Calculations on the (110) surface of FeRh2Al3 [P4/mmm] (4.1 Å film) with PBEsol yield a WF of 4.70 eV. With PBEsol, we obtain for the (101) surface plane of V4W3 [I4/mmm, #139] (film 9.1 angstroms in thickness) a WF of 4.09 eV.